Calculated properties

In on the Mg site in Mg₂TeO₅ [C2/c, #15] (x_In = 25%) was studied in DFT (r2SCAN), where its lattice constant a equals 10.59 Å, its lattice constant b equals 5.278 Å, its lattice constant c equals 7.343 Å, its mean distance from the doped site to its 6 nearest neighbours equals 2.192 Å and its change in volume per atom equals 7.055 %.

Within optB88-vdW, TiHfTe₄ [P2/m, #10] is found to have a density of states within about 0.4 eV of the Fermi level of 0.445 states/eV per atom.

GaPt₂Mg₄Si(112̄0) surface [P6̄m2, #187] (4.3-Å-thick slab) was studied in DFT (PBEsol) (remark: doubtful), where its density of states within about 0.2 eV of the Fermi level equals 0.685 states/eV per atom.

ZnCdGeO₄ [Imma, #74] was studied in DD-RSH-CAM, where its calculated widest gap near the Fermi level equals 4.096 eV and its calculated gap between filled and empty levels equals 4.096 eV.

Within DFT (PBEsol), Cl on the C site (site 2 of 3) in Ti₈C₅ [R3̄m, #166] (x_Cl = 5%) is found to have a density of states within about 0.4 eV of the Fermi level of 0.482 states/eV per atom.

A neutral Rb vacancy (12-fold site) in Rb3NiO2 [P41212] (24-atom cell, from the pure elements) was studied in r2SCAN+rVV10, where its defect formation energy equals 0.7 eV.

Within SCAN+rVV10, RaI₂Br₂ [P1, #1] is found to have a calculated band gap of 1.9 eV.

Within rVV10, an isolated sheet of Sn₂Ti₂ZrS₁₀ [C2/m, #12] (1-layer slab) is found to have an energy of formation of -1.0 eV per atom.

Within vdW-DF2, a sheet of TlCrO2Cl2 [Pmm2] (1 layer) (remark: doubtful) is found to have an ionization potential of 6.8 eV.

In on the Sn site (site 2 of 2) in Sn₃Si₅ [I4̄2m, #121] (substitution level 1/15) was studied in DFT (PBEsol) (remark: doubtful), where its substitution energy equals 0.4 eV.

The (110) surface of Ca4ZnAl [P4/mmm] (13.0 Å film) was studied in DFT (r2SCAN), where its mean distance to the nearest neighbour equals 3.133 Å, its distance between the film's outermost nuclei equals 10.62 Å and its shortest distance between two atoms equals 3.035 Å.

Within hybrid DFT (HSE06), La6Ni4N6Sb3P [Amm2] is found to have an energy of formation of -1.0 eV per atom.

The (101) surface of MnAl [P4/mmm] (6.4 Å film) was studied in DFT (PBEsol), where its surface energy equals 2.0 J/m².

Sc₅SiS₅ [C2/m, #12] was studied in DFT (PBEsol), where its elastic Debye temperature equals 516.9 K.

Br on the Te site in Hf₃S₃Se₂Te [P3m1, #156] (substitution level 1/4) was studied in HSE06+D3(BJ), where its substitution energy equals -0.8 eV.

NiNaAsO₄ [P1̄, #2] was studied in PBEsol+DMFT, where its largest lasting moment of a d shell in the paramagnet equals 1.874 μB and its largest instantaneous moment of a d shell equals 1.908 μB.

Within HSE06+D3(BJ), Ge substituting for Sn (site 2 of 2) in Sn2PtS3Se3 [P3m1] (1 in 8) is found to have a calculated widest gap near the Fermi level of 0.540 eV and a calculated gap between filled and empty levels of 0.540 eV.

Within optB88-vdW, Hf₃SSe₃Te₂ [P3m1, #156] is found to have a density of states within about 0.4 eV of the Fermi level of 0.204 states/eV per atom.

Cd₃Zn₅S₂Se₄Te₂ [Cm, #8] was studied in MACE-MPA-0 (machine-learned potential), where its volume equals 27 Å³ per atom.

Within r2SCAN+SOC, a neutral Si vacancy (site 3 of 3) in WNbSi₃C₅ [P3m1, #156] (supercell size: 40 atoms, reference: pure elements) (remark: doubtful: it includes the strain energy of another functional's geometry) is found to have a defect formation energy of 5.9 eV.

Zn on the Al site in AlInTe₃ [Cc, #9] (substitution level 1/6) was studied in DFT (r2SCAN), where its lattice constant a equals 7.506 Å, its lattice constant b equals 13.12 Å, its lattice constant c equals 7.336 Å, its mean distance from the doped site to its 4 nearest neighbours equals 2.657 Å and its change in volume per atom equals -1.084 %.

V substituting for Si in orthorhombic ZnSiN2 [Pna21] (1 in 8) was studied in r2SCAN+rVV10, where its calculated gap between filled and empty levels equals 0.764 eV.

Within TPSS, a neutral Ge vacancy (site 2 of 7) in SnGe11 [Pmm2] (24-atom cell) is found to have a density of states within about 0.4 eV of the Fermi level of 0.196 states/eV per atom.

Within DFT (PBEsol), Al₂CoFe₄(0001) surface [R3̄m, #166] (17.3-Å-thick slab) is found to have a surface energy of 3.2 J/m².

Within hybrid DFT (HSE06), the (100) surface of TbNi2B2C [I4/mmm] (5.2 Å film) is found to have a calculated band gap of 0.0 eV.

Within DFT (PBEsol), Fe on the Co site in SnCoF₆ [R3̄, #148] (substitution level 1/4) is found to have a substitution energy of -0.7 eV.

Na on the Pd site in delafossite CoPdO₂ [R3̄m, #166] (substitution level 1/7) was studied in vdW-DF2, where its substitution energy equals -1.1 eV.

GaCuPdBa(112̄0) surface [R3m, #160] (6.6-Å-thick slab) was studied in DFT (PBEsol), where its work function equals 3.0 eV.

The (11-20) surface of SrIrCoO6 [P312] (5.1 Å film) was studied in DFT (r2SCAN) (remark: doubtful), where its electron affinity equals 5.5 eV.

Within N12, Sr₂GeO₄ [I4/mmm, #139] is found to have a mean electron mass of 0.43 electron masses.

Within SOGGA, Cd2Hg2ZnS5 [Cm] is found to have a hole mass (harmonic mean over directions) of 0.158 m_e.

A neutral In-on-Ag antisite in SrAgIn2 [Cmcm] (32-atom cell) was studied in HSE03, where its density of states within about 0.4 eV of the Fermi level equals 0.327 states/eV per atom.